We ran G0W0@ωB97X-D3(BJ)//ωB97X-D3(BJ) on gaseous MnMe(CO)2 (name: dicarbonyl(methyl)manganese) (remark: not checked against measurements) and found that its binding energy of occupied level 1 (counted from the highest, with levels of like energy grouped) is 6.6 eV, its binding energy of occupied level 2 (counted from the highest, with levels of like energy grouped) is 8.3 eV, its binding energy of occupied level 3 (counted from the highest, with levels of like energy grouped) is 9.0 eV, its binding energy of occupied level 4 (counted from the highest, with levels of like energy grouped) is 9.0 eV, its binding energy of occupied level 5 (counted from the highest, with levels of like energy grouped) is 10.6 eV and its binding energy of occupied level 6 (counted from the highest, with levels of like energy grouped) is 11.0 eV.